{"formula": "Pt2InAs", "sg": "Pmn21", "xc": "DFT (PBE)", "density of states within about 0.2 eV of the Fermi level [states/eV per atom]": 0.294}
{"formula": "TaWN₂(100) surface", "sg": "Imm2", "case": "4.3 Å thick", "xc": "DFT (PBEsol)", "density of states within about 0.2 eV of the Fermi level [states/eV per atom]": 0.913}
{"formula": "AgAl(112̄0) surface", "sg": "P6̄m2", "case": "8.9 Å thick", "xc": "DFT (PBE)", "remark": "doubtful", "density of states within about 0.2 eV of the Fermi level [states/eV per atom]": 0.436}
{"formula": "2H-TaS2", "sg": "P63/mmc", "xc": "PBE+D3(BJ)", "density of states within about 0.2 eV of the Fermi level [states/eV per atom]": 0.739}
{"formula": "hexagonal nickel monotelluride(101̄0) surface", "case": "13.8 Å thick", "xc": "revPBE", "density of states within about 0.2 eV of the Fermi level [states/eV per atom]": 0.617}
{"formula": "InAuCuSb", "sg": "P3m1", "xc": "DFT-LDA", "density of states within about 0.2 eV of the Fermi level [states/eV per atom]": 0.337, "mean Fermi velocity [10⁵ m/s]": 9.526}
{"formula": "W₂MoSi₆(001) surface", "sg": "C2/m", "case": "17.9 Å thick", "xc": "DFT (PBE)", "density of states within about 0.2 eV of the Fermi level [states/eV per atom]": 0.351}
{"formula": "ScBN2", "sg": "C2/m", "case": "(100) surface, 10.1 Å film", "xc": "BLYP", "density of states within about 0.2 eV of the Fermi level [states/eV per atom]": 0.154}
{"formula": "WC-type molybdenum monocarbide(112̄0) surface", "case": "7.2 Å thick", "xc": "DFT (PBEsol)", "density of states within about 0.2 eV of the Fermi level [states/eV per atom]": 0.454}
{"formula": "δ′-NbN", "sg": "P63/mmc", "xc": "DFT (PBEsol)", "density of states within about 0.2 eV of the Fermi level [states/eV per atom]": 0.202, "mean Fermi velocity [10⁵ m/s]": 4.742}
{"formula": "ScGa₃C₃(112̄0) surface", "sg": "P6̄m2", "case": "5.1 Å thick", "xc": "DFT (PBEsol)", "density of states within about 0.2 eV of the Fermi level [states/eV per atom]": 0.228}
{"formula": "GdPt3", "case": "(111) film, about 9 Å thick, with La for the outermost Gd", "xc": "DFT (PBEsol)", "density of states within about 0.2 eV of the Fermi level [states/eV per atom]": 0.927, "spin polarisation near the Fermi level [%]": 1.04, "largest spin moment on one atom [μB]": 6.904}
{"formula": "CaCoNiAs2", "sg": "I-4m2", "xc": "DFT (PBEsol)", "density of states within about 0.2 eV of the Fermi level [states/eV per atom]": 0.779, "spin polarisation near the Fermi level [%]": -31.95, "largest spin moment on one atom [μB]": 0.621}
{"formula": "Mn₂CoNi(110) surface", "sg": "P4/mmm", "case": "4.0 Å thick", "xc": "DFT (PBEsol)", "density of states within about 0.2 eV of the Fermi level [states/eV per atom]": 1.238, "largest spin moment on one atom [μB]": 3.187}
{"formula": "rock-salt TiN", "sg": "Fm-3m", "case": "(110) surface, 10.4 Å film", "xc": "DFT (PBE)", "density of states within about 0.2 eV of the Fermi level [states/eV per atom]": 0.458}
{"formula": "TiGeSi(010) surface", "sg": "P2₁/c", "case": "9.8 Å thick", "xc": "DFT (PBEsol)", "density of states within about 0.2 eV of the Fermi level [states/eV per atom]": 0.619}
{"formula": "FeNbSe₄", "sg": "Cm", "case": "two-dimensional crystal, number of layers: 1", "xc": "PBE+D3(BJ)", "density of states within about 0.2 eV of the Fermi level [states/eV per atom]": 0.270}
{"formula": "Pd₂Au", "sg": "Cmcm", "xc": "revPBE", "density of states within about 0.2 eV of the Fermi level [states/eV per atom]": 1.182}
{"formula": "NbWS₄", "sg": "Cm", "case": "two-dimensional crystal, number of layers: 1", "xc": "r2SCAN+rVV10", "density of states within about 0.2 eV of the Fermi level [states/eV per atom]": 0.404}
{"formula": "ScSbSeTe₂", "sg": "R3m", "case": "two-dimensional crystal, 3-layer-thick film", "xc": "PBE+D3(BJ)", "remark": "doubtful", "density of states within about 0.2 eV of the Fermi level [states/eV per atom]": 0.208}
{"formula": "TiIrO₄(010) surface", "sg": "Cmmm", "case": "12.9 Å thick", "xc": "DFT (PBE)", "density of states within about 0.2 eV of the Fermi level [states/eV per atom]": 0.475}
{"formula": "HfSeTe", "sg": "P3m1", "xc": "DFT (PBE)", "density of states within about 0.2 eV of the Fermi level [states/eV per atom]": 0.175, "mean Fermi velocity [10⁵ m/s]": 3.960}
{"formula": "Hg₃Li(0001) surface", "sg": "P6₃/mmc", "case": "9.6 Å thick", "xc": "DFT (PBEsol)", "remark": "doubtful", "density of states within about 0.2 eV of the Fermi level [states/eV per atom]": 0.509}
{"formula": "MgFe₂O₃(001) surface", "sg": "I4/mmm", "case": "6.4 Å thick", "xc": "DFT-LDA", "density of states within about 0.2 eV of the Fermi level [states/eV per atom]": 0.823, "spin polarisation near the Fermi level [%]": -91.38, "largest spin moment on one atom [μB]": 3.685}